Simulation summary

BaNiSi (barium nickel silicide) [P4/nmm] / r2SCAN+rVV10 / average volume per atom: 26.5 Å3/atom
Sr2In3Sn2 [C2/m] / r2SCAN / average volume per atom: 30.4 Å3/atom
VRh3Pt2 intermetallic [Cmmm] / r2SCAN / average volume per atom: 14.1 Å3/atom
PdAsO4 [C2/c] / r2SCAN / average volume per atom: 14.9 Å3/atom
Sc5Ni2Sb (scandium nickel antimonide) [I4/mcm] / r2SCAN / average volume per atom: 19.8 Å3/atom
Sc3Mg4Au4 intermetallic [Immm] / r2SCAN / average volume per atom: 20.3 Å3/atom
Rh2CuSn2 intermetallic [Pmma] / r2SCAN / average volume per atom: 17.1 Å3/atom
Mg2MoGa3 [Cmcm] / r2SCAN / average volume per atom: 17.4 Å3/atom